Computed values

rhombohedral LaAlO3, Hf_Al–V_La complex, lowest-energy configuration for each charge state by HSEsol (remark: rough, as the host's stress is far from linear; not checked against measurements) → pressure coefficient of ε(-1/-2) − EV -2 meV/GPa, pressure derivative of the (-1/-2) level depth below the conduction-band minimum -9 meV/GPa
amorphous In-Ga-O with In:Ga = 1:5, O atom (bonded to 3 Ga; 2.80 Å from the defect) at interstitial H (charge -1; as H on metal; nearest metals Ga at 1.5 Å, Ga at 2.7 Å, Ga at 2.9 Å, In at 3.2 Å and Ga at 3.3 Å) by LAK on r2SCAN geometries (remark: such values missed their lab check; a learned potential made the glass; usually not the lowest form at this charge; includes a lasting rearrangement of the glass) → NQCC C_Q for ¹⁷O 5.67 MHz